First-principles data

## aqueous equilibrium [MoO2(HPO4)(OH)(H2O)2]⁻ ⇌ [MoO2(PO4)(OH)(H2O)]²⁻ + H2O + H⁺, ligand, in any protonation state: phosphate
ωB97M-V/SMD//B3LYP-D4 with no outer waters and a literature proton hydration energy results
remark: this method missed its lab check; the method's mean absolute error on like measurements is 4.1 log units
pKa at 25 °C: 3.0
standard Gibbs energy of reaction at 25 °C: 17.2 kJ/mol

## polar orthorhombic (Pca21) Hf0.5Zr0.5O2 with Gd on 6.25% of the cation sites and compensating vacancies on 1.56% of the O sites, (111) film at -3% biaxial strain, one quasi-random Hf15Zr15Gd2O63 cell, uniform polarization reversal with the polar and spacer layers swapping roles
PBEsol results
remark: the same calculation in r2SCAN+rVV10 missed its lab check; real films switch at far lower fields
intrinsic coercive field from the path's steepest slope (forward): 8.9 MV/cm
intrinsic coercive field from the path's steepest slope (backward): 4.6 MV/cm

## underdense amorphous InGaZnO4 of density 5.24 g/cm³, Ga atom (bonded to 4 O; 3.56 Å from the defect) at an O vacancy holding one H (charge -1; as H on metal; the missing O was bonded to 1 Ga and 2 Zn; nearest metals Zn at 1.6 Å, Ga at 1.7 Å, Zn at 2.1 Å, Zn at 2.8 Å and Zn at 3.7 Å)
HSE06 on r2SCAN geometries results
remark: such values missed their lab check; a learned potential made the glass; it may ionize in a larger cell; metals trap two of the electrons, and in HSE06 such forms are almost never as stable as charge +1
quadrupole coupling C_Q of ⁷¹Ga: -8.7 MHz

## gas-phase ligand exchange between SnCl2 and AlH3 to form SnHCl and AlH2Cl
PBE0-D3(BJ)//ωB97X-D3(BJ) results
remark: not checked against measurements
reaction enthalpy at 298 K: -12.9 kJ/mol

## Ru(PF2)(PF3)(ads) → Ru(PF3)(ads) + PF2(ads) on Ru(0001)
rev-vdW-DF2 results
Ru-P distance in the transition state (breaking bond): 2.67 Å
magnitude of the transition state's imaginary frequency (rigid slab): 12 cm-1
net Bader charge on the adsorbate in the transition state: -0.32 e
zero-point correction to the forward barrier: -0.02 eV

## β-Si3N4, Al substituting for Si adjacent to O substituting for N, charge 0, on the N site with 3 Si at 1.73 Å, atom: N with 2 Si at 1.69 to 1.70 Å and 1 Al at 1.81 Å, 1.8 Å from the defect
PBEsol ΔSCF on r2SCAN geometries results
remark: such values missed their lab check
core-level N 1s binding-energy shift (relative to the same site in the perfect crystal): -0.72 eV
core-level N 1s binding-energy shift (relative to the mean over N's sites in the perfect crystal): -0.63 eV

## amorphous indium gallium zinc oxide with an atomic ratio of In:Ga:Zn = 2:2:1, In atom (bonded to 5 O; to 6 O without the defect; 3.29 Å from the defect) at interstitial H (charge -1; as a hydroxyl; nearest metals Ga at 2.4 Å, Zn at 2.4 Å, Ga at 2.6 Å, In at 2.8 Å and Zn at 2.9 Å)
r2SCAN results
remark: not checked against measurements; a learned potential made the glass; it may ionize in a larger cell; metals trap two of the electrons, and in HSE06 such forms are almost never as stable as charge +1; without the cell's charged background, about 0.2 eV higher per unit of positive charge; with the core hole its sign may differ
initial-state In 1s binding-energy shift (relative to its element's mean in the defect-free film): 0.16 eV
initial-state In 1s binding-energy shift (relative to the same atom without the defect): -0.09 eV

## gaseous WHF4, name: tetrafluorohydridotungsten
binary-encounter-Bethe (BEB) theory on Hartree-Fock orbitals with an ωB97M-V threshold results
remark: not checked against measurements; Hartree-Fock's electronic state may differ from DFT's
total electron-impact ionization cross section at 10 eV: 0.0125 Å²
total electron-impact ionization cross section at 12 eV: 0.0988 Å²
total electron-impact ionization cross section at 15 eV: 0.221 Å²
total electron-impact ionization cross section at 20 eV: 0.873 Å²
total electron-impact ionization cross section at 30 eV: 3.27 Å²
total electron-impact ionization cross section at 50 eV: 5.88 Å²

## rhombohedral BaTiO3, La substituting for Ti
DD-RSH-CAM results
remark: less sure for a partly filled d or f shell; a lower state may be missing; a charge may not be stable; the carriers may be the host's own; this method missed its lab check
transition level above valence band (+1/0): 0.10 eV
transition level below conduction band (+1/0): 5.21 eV

## SrAg5 [#191], r2SCAN structure
PBEsol results
ballistic conductance per area (across the (0001) plane): 0.743 ×10¹⁵ S/m²
ballistic conductance per area (across the (10-10) plane): 0.533 ×10¹⁵ S/m²
ballistic conductance per area (across the (11-20) plane): 0.548 ×10¹⁵ S/m²
ballistic conductance per area (across the (10-11) plane): 0.697 ×10¹⁵ S/m²

## B-Ta2O5 [#15], Cr interstitial, in the growth that favours it most, with chemical potentials relative to the elements of 0 eV for Cr
r2SCAN with HSE06 band edges results
remark: a lower state may be missing; not checked against measurements
formation energy with Fermi level at valence band top (charge +3): -10.75 eV
formation energy with Fermi level at valence band top (charge +2): -6.77 eV
formation energy with Fermi level at valence band top (charge +1): -2.69 eV
formation energy with Fermi level at valence band top (charge 0): 1.56 eV
formation energy with Fermi level in mid gap: -3.64 eV

## an isolated pair of neutral H and Co atoms, lowest electronic state found, head-on collision, by centre-of-mass energy
scalar-relativistic MP2 results
remark: not checked against measurements
distance of closest approach (at 3000 eV): 0.0766 Å

## the aqueous cleavage of the Si-O bond of Si(OSiH3)2F-OSiH3 (a cluster model of SiO2) by HF2⁻, 3 further explicit waters, etchant at 1 mol/L, associative path
r2SCAN-D4/SMD//B3LYP-D4 results
remark: this method missed its lab check
Gibbs energy of the product complex relative to the separated reactants (25 °C): 1.3 kJ/mol

## Fe [Im-3m], neutral Fe vacancy, ferromagnetic
RPBE results
remark: not checked against measurements
defect formation energy: 2.00 eV
expt.: Fe (α, Im-3m): vacancy formation energy 1.6 eV (paramagnetic)

## the first transition state in the aqueous cleavage of the Si-N bond of Si(NH2)3-NHBH2 (a cluster model of SiBN) by HF with H3O⁺, 3 further explicit waters, etchant at 1 mol/L, its parts already together, associative path; at this point: Si-O forms
B3LYP-D4/C-PCM results
Si-N distance (bond to the leaving group): 1.703 Å
magnitude of the imaginary frequency: 58 cm-1
Si-O distance (forming bond): 2.845 Å
angle between the forming bond and the bond to the leaving group: 79 degrees

## gaseous SnCl4(py)⁻, doublet, anion of: tetrachloro(pyridine)tin
ωB97X-D3(BJ) results
Hirshfeld charge on the Sn atom: 0.35 e
least positive Hirshfeld charge on one Cl atom: -0.36 e
most positive Hirshfeld charge on one Cl atom: -0.30 e
Hirshfeld charge on the pyridine ligand: 0.01 e
Hirshfeld spin population on the Sn atom: 0.41
lowest Hirshfeld spin population on one Cl atom: 0.05